Computed values

Task: estimate the G0W0@r2SCAN result for BeB<sub>2</sub>O<sub>4</sub> (Pna2<sub>1</sub>).
Answer: calculated excess of the least direct gap over the band gap by G0W0, before the exciton 0.10 eV

Q: What does G0W0@r2SCAN give for NaAlVO<sub>4</sub>F (C2/c)?
A: The calculated excess of the least direct gap over the band gap by G0W0, before the exciton is 0.15 eV.